Crystal & Space group & Case & Functional & Result \\
\hline
ZnRhTi & #164 & - & r2SCAN & density of states within about 0.2 eV of the Fermi level 0.513 states/eV per atom \\
InMn$_{4}$Hf & #216 & substitutional Zr on the Hf site, substituted fraction x = 1/4 & r2SCAN & density of states within about 0.4 eV of the Fermi level 0.599 states/eV per atom; spin polarisation near the Fermi level -3.93 %; net spin moment of the cell 52.3 μB; largest spin moment on one atom 3.656 μB \\
Al$_{4}$CuRu$_{4}$Nb & #38 & neutral Ru on the Al site (next to 6 Al, 2 Cu and 6 Ru), 40-atom simulation cell & PBEsol & density of states within about 0.4 eV of the Fermi level 0.391 states/eV per atom \\
skutterudite Ru$_{4}$NdSb$_{12}$ & - & substitutional Pd on the Ru site, 25% Pd substitution & r2SCAN & density of states within about 0.4 eV of the Fermi level 0.365 states/eV per atom; spin polarisation near the Fermi level 60.95 %; net spin moment of the cell 3.922 μB; largest spin moment on one atom 3.736 μB \\
ordered In$_{0.5}$Ga$_{0.5}$Bi (110) & #12 & film 8.5 angstroms in thickness & HSE06 & calculated band gap 0.00 eV \\
RhMgSi$_{2}$ (010) & #63 & film 8.9 angstroms in thickness & r2SCAN+D3(BJ)-ATM & work function 3.55 eV \\
Al$_{5}$Pt$_{4}$Rh (101) & #83 & film 11.3 angstroms in thickness & PBEsol & surface energy 1.76 J/m2 \\
V$_{2}$In$_{2}$O$_{7}$ & #12 & - & PBEsol+DMFT & largest lasting moment of a d shell in the paramagnet 0.766 μB; largest instantaneous moment of a d shell 1.599 μB \\